At the DFT (r2SCAN) level, a neutral Ca vacancy in trigonal CaMgZnF₆ (space group P3̄1c) (Ca-rich) shows a formation energy of 14.5 eV.